Simulation summary

1. MgHfN2 (space group R-3m, #166), (21-34) facet, outermost layer MgHfN2, subsurface MgHfN2, from the bulk band edges: r2SCAN meta-GGA conduction band minimum below the vacuum level 2.82 eV
2. SrCa(CO3)2 (space group Pmc2_1, #26): r2SCAN with HSE06 band edges (remark: only lower bounds) n-type Fermi-level limit below the conduction band edge 2.01 eV
3. zinc-blende ZnTe, carbon at the tellurium position: r2SCAN+rVV10 with HSE06 band edges (remark: further charges may be stable) double acceptor level (2-/-) above E_v 0.40 eV, double acceptor level (2-/-) below E_c 1.92 eV
4. 4H-SiC (space group P63mc), P on Si's site next to vanadium (V, which isn't a vacancy) on Si's site: r2SCAN meta-GGA binding energy (energy released on pairing) for (P_Si–V_Si)^{2+} formed from P_Si^{+} + V_Si^{+} -0.43 eV, binding energy (energy released on pairing) for (P_Si–V_Si)^{+} formed from P_Si^{+} + V_Si^{0} 0.09 eV, binding energy (energy released on pairing) for (P_Si–V_Si)^{0} formed from P_Si^{+} + V_Si^{-} 0.54 eV